When TiN is calculated with r2SCAN+rVV10, the work of adhesion to sapphire(0001) (r2SCAN+rVV10) is 1.15 J m-2. We ran r2SCAN+rVV10 on cubic SrPtGa [P2₁3] and found that its work of adhesion to sapphire(0001) (r2SCAN+rVV10) is 2.31 J m-2 and its wetting ratio on sapphire(0001) (r2SCAN+rVV10) is 1.09. We ran r2SCAN+rVV10 on tetragonal BaIrGa₆ [P4/mmm] and found that its work of adhesion to sapphire(0001) (r2SCAN+rVV10) is 1.37 J m-2 and its wetting ratio on sapphire(0001) (r2SCAN+rVV10) is 0.60. We ran r2SCAN+rVV10 on tetragonal YCu₂Ge₂ [I4/mmm] and found that its work of adhesion to sapphire(0001) (r2SCAN+rVV10) is 1.30 J m-2, its DFT (r2SCAN+rVV10) interface energy on (0001) sapphire is 2.33 J m-2 and its wetting ratio on sapphire(0001) (r2SCAN+rVV10) is 0.43. When epsilon-Ti2N [P42/mnm] is calculated with r2SCAN+rVV10, the work of adhesion to sapphire(0001) (r2SCAN+rVV10) is 3.17 J m-2, the DFT (r2SCAN+rVV10) interface energy on (0001) sapphire is 2.06 J m-2 and the wetting ratio on sapphire(0001) (r2SCAN+rVV10) is 0.51.